First-principles data

[r2SCAN+D3(BJ)] CdZn7S8 (P3m1): calculated energy gap = 2.25 eV
[HSE06 hybrid DFT] TiVCN (R3m), at 5 GPa: calculated energy gap = 0.00 eV
[r2SCAN+D3(BJ)-ATM] CuTa5 (Cmmm): calculated energy gap = 0.00 eV
[HSE06 hybrid DFT] NbLiO2 (P6_3/mmc): calculated energy gap = 2.45 eV
[DFT-LDA] ZnCdPbMgTe4 (P2/m), cell parameters taken from MgPbCdSnTe4: calculated energy gap = 0.00 eV
[HSE06 hybrid DFT] Mo3Nb2Hf (Amm2), cell parameters taken from TiNb2Mo3: calculated energy gap = 0.00 eV
[HSE06 hybrid DFT] CsVCl6 (R-3): calculated energy gap = 2.05 eV
[HSE06 hybrid DFT] Sr4Se3Te (I4/mmm): calculated energy gap = 2.89 eV
[DFT (PBEsol)] BIn3N3P (Amm2): calculated energy gap = 0.00 eV
[HISS] Ta7Nb (P4/mmm): calculated energy gap = 0.00 eV
[vdW-DF-C09] CoPdAgIn (Pmmm), +4.5% shear strain between [001] and [010] (remark: doubtful: it relaxed to a cell whose proportions differ from the given one's by over 8%): calculated energy gap = 0.00 eV
[HSE06 hybrid DFT] BiCaKI6 (P312), (0001)-plane biaxial strain: +1.6%, cell clamped out of plane: calculated energy gap = 3.67 eV
[mBJ] LiCuSe (F-43m): calculated energy gap = 1.42 eV
[r2SCAN+rVV10] MoWTe4 (R3m): calculated energy gap = 0.96 eV
[r2SCAN+SOC] delta-WN (P-6m2): calculated energy gap = 0.00 eV
[r2SCAN meta-GGA] MnZrBa2O6 (Fm-3m) (remark: not the ground state): calculated energy gap = 2.07 eV
[DFT-LDA] SiTeS (Ima2): calculated energy gap = 0.58 eV
[DD-RSH-CAM] Zn2GeSiN4 (I-4), -3% biaxial strain in the (001) plane, other dimensions held: calculated energy gap = 5.15 eV
[HSE12s+SOC] Ru3ZrO8 (Immm) (remark: doubtful): calculated energy gap = 0.62 eV
[CAM-B3LYP] BiLiRb2Cl6 (Fm-3m): calculated energy gap = 7.33 eV
[QSGW] CdI2-type SnSe2, +0.75% uniaxial strain parallel to [1-100]: calculated energy gap = 1.51 eV; vs measured: SnSe2 (P-3m1): band gap = 1.03 eV (n-type)
[HSE06 hybrid DFT] Al4P2AsSb (Amm2), ε_biax = +0.75% in the (001) plane: calculated energy gap = 1.17 eV
[DFT-LDA] alpha-WCl6, at 2 GPa: calculated energy gap = 1.16 eV
[r2SCAN0] 1T-HfSe2, at 3 GPa: calculated energy gap = 1.61 eV; vs measured: HfSe2 (P-3m1) at ambient pressure: band gap = 1.13 eV